DFT results

alpha-quartz GeO2, substitutional lithium on the germanium site by HSE06 hybrid DFT -> shortest Li–O bond length, q = +3 1.99 Å, displacement of Li from the lattice site in charge state +3 2.45 Å, shortest Li–O bond length, q = +2 1.89 Å, displacement of Li from the lattice site in charge state +2 2.19 Å, shortest Li–O bond length, q = +1 1.87 Å, displacement of Li from the lattice site in charge state +1 1.96 Å